ωB97M-V/C-PCM//B3LYP-D4 predicts that the aqueous HO2⁻ etch step that breaks the Si-O bond of the SiO2 model cluster Si(OSiH3)2(OH)-OH but not the etchant's O-O bond (associative alternative to the lowest reaction path identified, at 1 M etchant with 3 more explicit waters) (remark: this method missed its lab check) has a Gibbs energy barrier at 25 °C (largest rise from the reactants or any minimum reached first) of 70.9 kJ/mol.